Simulation summary

formula & space group & system & method & remark & result \\
\hline
the reaction SiFI3* → SiI3* + F* on Si-terminated Mo5Si3(110) & - & - & r2SCAN+rVV10//rev-vdW-DF2 & the same calculation in rev-vdW-DF2 missed its lab check; the path may rise further; only an estimate, as no saddle converged; further bonds break past the saddle & forward activation barrier from the adsorbed reactant 0.05 eV; E$_{a}$,app (from the gas-phase reactant) -0.73 eV \\
TiSi$_{2}$O$_{6}$ with an amorphous structure & - & one He atom, at one cell's bottleneck, in a ring of 3 Ti, 3 Si and 6 O atoms, centred 2.24 Å from the nearest atom of the undisturbed glass, closest contact He to O 2.38 Å & r2SCAN on r2SCAN+rVV10 geometries & not checked against measurements; a learned potential made the glass & energy barrier for permeation from the gas phase to the highest saddle point on the most favourable path through the glass 0.32 eV; E$_{a}$ for diffusion (highest transition state on the easiest route through the glass vs. the most stable site) 0.33 eV \\
a regular Si-Si bond with added S near the interface of Si4O5N2 on Si(001) & - & 1.0 Å into the Si from interface 1 & hybrid DFT (HSE06) & one site in one model; not checked against measurements & passivation reaction energy (negative if exothermic) exchanging atoms with orthorhombic S8 (Fermi level at mid-gap of Si) -0.68 eV; passivation reaction energy (negative if exothermic) from H$_{2}$S, releasing H$_{2}$, Fermi level at mid-gap of Si -0.26 eV \\
NbSi2 & P6222 & Rh migration by the vacancy mechanism, on Nb's site, paired with a vacancy of Nb & DFT (r2SCAN) & this method missed its lab check; an upper bound & activation energy for diffusion with a frozen-in vacancy concentration 4.55 eV \\
Sc(Me-amd)3 adsorbed on Al/Sc-terminated Al3Sc(111) precovered with 2.5 CH3CH(CH2)CH3 per nm² & - & 2.03 nm² cell, Me-amd: N,N'-dimethylacetamidinate & RPBE//rev-vdW-DF2 & the same calculation in rev-vdW-DF2 missed its lab check on clean surfaces & chemisorption or physisorption energy (negative if bound) 2.57 eV; shift in adsorption energy vs. the clean surface (positive if weaker) 2.33 eV \\
Ag impurity at the hcp Ru (11$\bar{2}$2)[1$\bar{1}$00] symmetric tilt GB & - & with 1.06 solute atoms per square nanometre & RPBE & the same calculation in r2SCAN missed its lab check & ΔE$_{seg}$ of the lowest-energy segregation site vs. the most stable bulk Ru site (negative = favourable) -0.45 eV \\
hydroxylated (101) face of α-cristobalite SiO$_{2}$ with 4.9 OH nm⁻² present as single silanols & - & band of the O-H stretch of hydrogen-bonded OH bonded to Si (one mode per cell) at the reacting site before the step Zn-O-H* + Hf(NMe2)4 → Zn-O-Hf(NMe2)3* + HNMe2 (earlier: ZnMe2 binds at O-H and loses Me as CH4, then H2O replaces the grafted group's Me with OH, releasing CH4), simulation cell of 1.6 nm² & r2SCAN+rVV10 & not checked against measurements & IR band intensity per simulation cell (electric field along the surface normal) 310 km/mol \\
ZrSi$_{2}$ (zirconium disilicide) & Cmcm & Cl on Si's site near Si on Zr's site & RPBE + defect scattering theory & not checked against measurements; less reliable, as a host atom has left its site; another form has nearly the same energy & isotropic average of the dilute-limit defect resistivity per at.% 107 μΩ cm per at.% \\
pristine β-Si$_{3}$N$_{4}$(0001) & - & C atom (bonded to 2 C and F) of intact adsorbed hexafluorobutadiene, adsorbed at a surface density of 0.67 × 10¹⁴ per cm² & r2SCAN ΔSCF on r2SCAN+rVV10 geometries & not checked against measurements; the surface is metastable, as it has a lower form; at best metastable, as a reacted form is lower & initial-state part of the C 1s shift (relative to C bonded to 2 C and F in gaseous C4F6) 1.30 eV \\
amorphous indium gallium zinc oxide with an atomic ratio of In:Ga:Zn = 1:1:4 & - & O atom (bonded to 1 In, 1 Ga and 1 Zn; to 1 In, 1 Ga and 2 Zn without the defect; 2.29 Å from the defect) at an O vacancy holding one H (charge -1; as H on metal; the missing O was bonded to 2 Ga and 2 Zn; nearest metals Zn at 1.3 Å, Ga at 1.9 Å, Ga at 2.4 Å, Zn at 2.5 Å and Zn at 2.9 Å) & DFT (r2SCAN) & such values missed their lab check; a learned potential made the glass; metals trap two of the electrons, and in HSE06 such forms are almost never as stable as charge +1 & nuclear quadrupole coupling constant C_Q of ¹⁷O 4.13 MHz; η (EFG) 0.43 \\
Ti_Al in NiAl(100) (Al termination, depth 5.7 Å) & - & - & rev-vdW-DF2 & this method missed its lab check on pure metals; the clean slab may be magnetic & E$_{sub}$ (Ti replacing Al, solid Ti and Al as references) 0.50 eV \\
amorphous indium gallium zinc oxide with an atomic ratio of In:Ga:Zn = 2:3:1 & - & In atom (neighbours O at 2.03, 2.08, 2.09 and 2.20 Å; nearest metal Zn at 3.10 Å; 2.44 Å from the defect) at an O vacancy (charge +2; the missing O was bonded to 1 In, 1 Ga and 1 Zn; nearest metals Zn at 2.3 Å, In at 2.4 Å, Ga at 2.6 Å, In at 3.0 Å and In at 3.2 Å) & HSE06 ΔSCF on r2SCAN geometries & not checked against measurements; a learned potential made the glass; includes a lasting rearrangement of the glass; without the cell's charged background, about 0.2 eV higher per unit of positive charge & ΔE$_{B}$(In 3d) with respect to the pristine-film In average 1.18 eV \\
H on RuAl(100), Al-terminated and precovered with 16.1 H adatoms/nm² & - & A = 1.61 nm² & RPBE//rev-vdW-DF2 & the same calculation in rev-vdW-DF2 missed its lab check on clean surfaces; the layer rearranges into a higher form than its reference, and a lower one may exist & formation energy w.r.t. H$_{2}$ gas -0.16 eV \\
α-aluminum oxide & - & $\mathrm{Ru_{Al}}$, charge -2, spin 1/2, about C1 symmetry, nucleus: Al with 6 O at 1.75 to 2.02 Å, 3.53 Å from the atom with the most spin & PBEsol on HSE06 geometries & this charge is never the stable one; the isotropic part lacks core polarization & isotropic component of the aluminum-27 hyperfine interaction 15.4 MHz; ²⁷Al anisotropic hyperfine constant b (A∥ = a + 2b) 0.73 MHz \\
zinc blende ZnSe & - & $\mathrm{Al_{Zn}}$, q = +1 & DFT (r2SCAN) & - & Al–Se distance to the 4 nearest Se neighbors 2.41 Å; longitudinal force constant Φ$_{L}$(Al–Se) for the 4 Se atoms nearest to Al 5.8 eV/Å² \\
Fe_Ga-H complex near the a-HfO$_{2}$/a-InGaZnO$_{4}$ interface & - & a-InGaZnO$_{4}$ side of interface 1, d = 2.9 Å & DFT (r2SCAN) & one site in one model; the glass itself may hold the carrier; not checked against measurements & +2/+1 trap level above the valence band edge of amorphous InGaZnO$_{4}$ 0.55 eV \\